Simulation summary

According to rev-vdW-DF2, Sc3GaSe4Te2 [#5] (remark: doubtful: the cell and its end members may not have kept one structure) has a mixing enthalpy with respect to Immm Sc2Se2Te and Immm Ga2Se2Te of 49.92 meV per atom.